compound & functional & remark & transition-state energy for permeation relative to the free atom [eV] & transmission transition-state energy referenced to the adsorbed atom on the undefected layer [eV] \\
\hline
one S atom on suspended monolayer graphene with a mono-H-terminated V6 vacancy (6 terminated rim atoms) & r²SCAN+rVV10 & r2SCAN+rVV10 missed the one such barrier measured & -0.26 & 0.31 \\